Calculated properties

- dititanium nitride (Ti₂N) [P4₂/mnm], vacancy-mediated migration of silicon, substitutional on the Ti site, paired with V_Ti: optB86b-vdW on r2SCAN geometries (remark: not checked against measurements; activation energies built on it missed their lab check) migration barrier in all three dimensions 2.15 eV, highest saddle-point energy for solute jumps, relative to the most stable solute–vacancy pair 2.12 eV